Simulation summary

crystal, symmetry, system, theory, remark, result, measured
MnIr4Ga, #187, -, "r2SCAN, by a search for non-collinear orders", -, net magnetic moment (non-collinear calculation) 0.00 μB per formula unit, -
MgSe, P4222, -, r²SCAN, -, density 3.04 g/cc; formation energy with respect to competing phases 272 meV per atom; crystal binding energy relative to isolated atoms 3.32 eV per atom, "MgSe (phase not stated): cohesive energy = 662 kJ/mol, or 3.43 eV per atom (heats of formation); MgSe (rock salt, Fm-3m): density = 4.21 g/cm³"
Bi2FeTe5, #6, -, r2SCAN+rVV10, -, largest atomic magnetic moment 3.27 Bohr magnetons; J_s 0.00 T, -
Ba2MoN2, Pmmn, -, r²SCAN, -, formation energy from the elements -0.67 eV per atom, -
SrNiPd4, P-6m2, (10-11) surface, r²SCAN, -, surface energy γ 1.38 J/m², -
PbNi2TiO6, #146, -, r2SCAN+U, -, G 74 GPa; Young's modulus E 196 GPa, -
ScPtZn2, #225, (111) surface, r²SCAN, -, WF 3.21 eV, -
WMo2Ni3Si3, #62, -, r²SCAN, -, bulk modulus K 253 GPa, -
half-Heusler ZrNiGe, #216, -, HSE06, -, calculated band gap 0.82 eV, -
TiRu3B2, #6, -, r²SCAN, the magnetic order is undecided, net magnetization 0.06 μ_B/atom, -
FeZnGaGe, #14, -, r²SCAN, -, density 7.07 g/cc; crystal binding energy relative to isolated atoms 3.19 eV per atom, -
MgZnNiPtS4, #1, -, r2SCAN+rVV10, -, cell volume per atom 17.2 Å³ per atom, -